Calculated properties

SrAg3Al2 [P6/mmm, No. 191] (ε_[0001] = -1.5%, uniaxial) was studied in HLE17, where its density of states within about 0.2 eV of the Fermi energy equals 0.514 states/eV per atom. Cu2NiSn [P4/mmm] (-4.5% uniaxial strain along [110], other dimensions held) was studied in rev-vdW-DF2, where its density of states within about 0.2 eV of the Fermi energy equals 0.408 states/eV per atom and its average Fermi velocity equals 7.451 10⁵ m/s. NbPtS2Se2 [Pm, No. 6] was studied in DFT-LDA, where its density of states within about 0.2 eV of the Fermi energy equals 0.523 states/eV per atom. NbS [P-6m2] (+0.75% uniaxial strain along [1-100]) was studied in r2SCAN+D3(BJ), where its density of states within about 0.2 eV of the Fermi energy equals 0.588 states/eV per atom, its average Fermi velocity equals 5.845 10⁵ m/s, its E_strain equals 0.722 meV per atom and its uniaxial stress (tension positive) equals 1.857 GPa. Within DFT (r2SCAN), CaMoF6 [Fm-3m, No. 225] is found to have a density of states within about 0.2 eV of the Fermi energy of 0.942 states/eV per atom, a spin polarization near the Fermi level of 100 % and a maximum site-projected spin moment of 1.748 Bohr magnetons. Within DFT (r2SCAN), Sc3Cu [Pm-3m, No. 221] (remark: doubtful: the average over energy may be far from the value at the Fermi level itself, and can even change the other way) is found to have a density of states within about 0.2 eV of the Fermi energy of 1.439 states/eV per atom. Ti2FeN [R-3m] was studied in hybrid DFT (HSE06), where its density of states within about 0.2 eV of the Fermi energy equals 0.422 states/eV per atom, its spin polarization near the Fermi level equals 29.73 % and its maximum site-projected spin moment equals 2.758 Bohr magnetons. Ca5Pb4Al [P4/mmm, No. 123] (pressure: 2 GPa) was studied in BEEF-vdW, where its density of states within about 0.2 eV of the Fermi energy equals 0.387 states/eV per atom. Sn4GeSi3 [P3m1] was studied in rSCAN, where its density of states within about 0.2 eV of the Fermi energy equals 0.224 states/eV per atom. In2Ga2N3As [P3m1, No. 156] (ε_[0001] = +1.6%, uniaxial) was studied in DFT-LDA, where its density of states within about 0.2 eV of the Fermi energy equals 0.097 states/eV per atom. Within hybrid DFT (HSE06), SrNi2Si2 [I4/mmm] is found to have a density of states within about 0.2 eV of the Fermi energy of 0.412 states/eV per atom. La4Te3 [R-3m, No. 166] was studied in TASK, where its density of states within about 0.2 eV of the Fermi energy equals 0.764 states/eV per atom. WCo4Al3 [I4/mmm, No. 139] was studied in DFT (PBEsol), where its density of states within about 0.2 eV of the Fermi energy equals 0.494 states/eV per atom, its spin polarization near the Fermi level equals 21.50 %, its arithmetic mean of the Voigt and Reuss shear moduli equals 108.0 GPa, its E_Hill equals 276.3 GPa, its elastic stiffness coefficient c11 equals 379.4 GPa and its elastic stiffness coefficient c12 equals 90.13 GPa. Within DFT-LDA, A15 Mo3Al [Pm-3n] is found to have a density of states within about 0.2 eV of the Fermi energy of 0.459 states/eV per atom. Within mBEEF, ScB2C [Pmma, No. 51] is found to have a density of states within about 0.2 eV of the Fermi energy of 0.243 states/eV per atom. Ni3Al5 [C2/m, No. 12] was studied in DFT (r2SCAN), where its density of states within about 0.2 eV of the Fermi energy equals 0.295 states/eV per atom.